Computed values

the reaction CH3OH* → CH2OH* + H* on Ir(211) precovered with 1.6 acac per nm², 1.82 nm² cell, acac: acetylacetonate | optB88-vdW//rev-vdW-DF2 (remark: the same calculation in rev-vdW-DF2 missed its lab check on clean surfaces' barriers; the layer has a lower arrangement that the search missed; the layer rearranges into a higher form than its reference, and a lower one may exist; the search may have missed a lower arrangement of the layer; the clean surface's cell may differ in width) | ΔETS relative to the clean surface (gas-phase reference for both): -0.03 eV
the reaction CH3CH2I* → CH3CHI* + H* on Mo(110) precovered with 2.3 (Cp) per nm², 1.75 nm² cell | r2SCAN+rVV10//rev-vdW-DF2 (remark: the same calculation in rev-vdW-DF2 missed its lab check on clean surfaces' barriers; the clean surface's value is doubtful; only an estimate, as no saddle converged; a reactant or product has no intact minimum; the clean surface's cell may differ in width; further bonds break past the saddle) | ΔETS relative to the clean surface (gas-phase reference for both): 0.05 eV
elementary step SiH₃CH₃* → SiH₂CH₃* + H* on the Ni/Si-terminated NiSi(111) surface precovered by 1.9 Me-amd nm⁻², 1.54 nm² cell, Me-amd: N,N'-dimethylacetamidinate | RPBE//rev-vdW-DF2 (remark: the search may have missed a lower arrangement of the layer; the clean surface's cell may differ in width; it binds differently on the clean surface) | ΔETS relative to the clean surface (gas-phase reference for both): -0.02 eV
surface step H₂O* + F* → HF* + OH* on an Ru(0001) slab carrying 11.8 preadsorbed F atoms per nm², supercell area of 1.02 nm² | RPBE//rev-vdW-DF2 (remark: it binds differently on the clean surface) | ΔETS relative to the clean surface (gas-phase reference for both): 1.16 eV